Calculated properties

A sheet of In5GaSe6 [Cm] (2 layers) was studied in PET-MAD-S 1.6+D3(BJ) (machine-learned potential), where its cleavage energy Ecl equals 0.30 J m-2. the 2H-aluminum nitride(10-10) surface (5.4 Å thick) was studied in PBE0@PBE, where its IP equals 7.00 eV. As measured, AlN (P63mc) has an ionisation energy of 9.5 eV (air-exposed epitaxial film, unchanged after sputter and anneal, synchrotron ARUPS). the In2AlAs3(11-20) surface [P3m1] (8.5 Å thick) was studied in HSEsol, where its IP equals 5.56 eV. BaSO3 (barium sulfite) [P2_1/m] was studied in DFT (PBEsol), where its mean high-frequency relative permittivity equals 3.231 and its directionally averaged long-wavelength refractive index equals 1.798. Within DFT (PBEsol), Se substituting for P (next to 3 Ba and 6 Li) in LiBaP [P31m] (1 in 9) is found to have a lattice parameter a of 7.535 angstrom, a cell length c of 4.553 angstrom, a mean distance between the dopant and its 9 nearest neighbours of 3.084 angstrom and a relative change in mean atomic volume of 0.225 %. Within AM05, InBi (indium bismuthide) [P4/nmm] (+0.5% biaxial strain in the (001) plane) is found to have a density of states within about 0.4 eV of the Fermi energy of 0.370 states/eV per atom. Within rev-vdW-DF2, Zn substituting for Ga in Ge2SbGaTe5 [P3m1] (1 in 4) is found to have a density of states within about 0.4 eV of the Fermi energy of 0.341 states/eV per atom. Within DFT (PBEsol), Fe3Ag [Pm-3m] is found to have a direction-averaged Drude plasma frequency of 6.044 eV, a direction-averaged resistivity scaling figure of merit (ρ0λ) of 6.946 10⁻¹⁶ Ω m², a Voigt-Reuss-Hill Poisson ratio ν_VRH of 0.345, a longitudinal acoustic velocity (polycrystalline average) of 5.371 km/s, an isotropic aggregate VS of 2.610 km/s and a Debye temperature from elastic constants of 375.4 K. Within DFT (PBEsol), the Hf2RuNi(110) surface [P4/mmm] (6.7 Å thick) is found to have an average nearest-neighbour interatomic distance of 2.666 angstrom, a slab thickness d between the centres of the outermost atoms of 4.549 angstrom and a shortest interatomic distance d_min of 2.563 angstrom. the Fe2CoAl(110) surface [P4/mmm] (5.7 Å thick) was studied in DFT (PBE), where its density of states within about 0.2 eV of the Fermi energy equals 1.040 states/eV per atom, its spin polarisation of the electronic states near the Fermi level equals -57.41 % and its maximum local spin moment equals 2.521 μ_B. Within r2SCAN meta-GGA, a neutral Si vacancy defect in SrCaSi [Pnma] (relative to the pure elements, supercell of 24 atoms) is found to have an E_form of 3.04 eV. A neutral N vacancy defect in Hf2CN [P-3m1] (relative to the pure elements, supercell of 36 atoms) was studied in DFT (PBEsol), where its E_form equals 2.56 eV. A sheet of HfSSe [R3m] (1 layer) was studied in SevenNet-l3i5+D3(BJ) (machine-learned potential), where its cleavage energy Ecl equals 0.41 J m-2. Within DFT (PBEsol), the In2GaAs3(100) surface [I-4m2] (6.3 Å thick) is found to have a calculated electronic band gap of 0.21 eV. Within RPBE, the Co2ZnSn(110) surface [P4/mmm] (4.3 Å thick) is found to have a vacuum work function of 4.28 eV. A neutral Re vacancy defect in Re2Al [I4/mmm] (27-atom simulation cell, Al-rich chemical potentials) was studied in SevenNet-l3i5 (machine-learned potential), where its E_form equals 1.54 eV.